crystal; symmetry; system; theory; result
aluminum telluride (Al2Te3); Imm2; in the Ga2Te3 lattice; CHGNet 0.3.0 (machine-learned potential); "shear modulus (Hill average) 6.42 GPa; Young's modulus (Hill average) 17.44 GPa; Poisson's ratio (Hill average) 0.357; longitudinal speed of sound in a polycrystal 2.514 km/s; transverse speed of sound in a polycrystal 1.184 km/s; elastic Debye temperature 125.4 K"
Nb2NiCo3; R-3m; -; MACE-MPA-0 (machine-learned potential); "shear modulus (Hill average) 79.03 GPa; Young's modulus (Hill average) 213.2 GPa; elastic constant C11 362.8 GPa; elastic constant C12 200.1 GPa; elastic constant C13 168.2 GPa; elastic constant C33 323.3 GPa"
LaFe2Ge; P63/mmc; -; PET-OMat-S (machine-learned potential); "shear modulus (Hill average) 33.84 GPa; Young's modulus (Hill average) 90.28 GPa; elastic constant C11 185.8 GPa; elastic constant C12 84.71 GPa; elastic constant C13 44.32 GPa; elastic constant C33 126.0 GPa"
Ta2TiBi; Cmcm; -; PET-MAD-S 1.6 (machine-learned potential); "shear modulus (Hill average) 32.44 GPa; Young's modulus (Hill average) 89.11 GPa; Poisson's ratio (Hill average) 0.374; longitudinal speed of sound in a polycrystal 3.515 km/s; transverse speed of sound in a polycrystal 1.579 km/s; elastic Debye temperature 196.2 K"